DFT results

When the C15 Laves phase CeIr2 (210) surface is calculated with DFT (r2SCAN), the surface energy per unit area is 1.92 J/m^2.
We ran DFT (r2SCAN) on the LaPd5Si2Y (116) surface (space group P4/mmm, No. 123) and found that its surface energy per unit area is 1.46 J/m^2.
We ran DFT (r2SCAN) on Gd4Si2O7S3 (space group I41/amd) (remark: the magnetic order is undecided) and found that its magnetic moment is 0.00 μB per atom.
When Na2SeS (space group P-6m2) is calculated with r2SCAN+rVV10, the atomic volume is 23.0 Å^3/atom.
We ran hybrid DFT (HSE06) on BaO9Te3 (space group Pnma, No. 62) and found that its calculated VBM–CBM gap is 3.47 eV.
When Y10Rh3Pd27 (space group I4) is calculated with DFT (r2SCAN), the atomic volume is 17.1 Å^3/atom.
When BiRhS (space group P213, No. 198) is calculated with DFT (r2SCAN), the magnetic moment is 0.00 μB per atom.
When NiAs-type BiNi is calculated with DFT (r2SCAN), the shear modulus is 42 GPa and the tensile modulus is 110 GPa.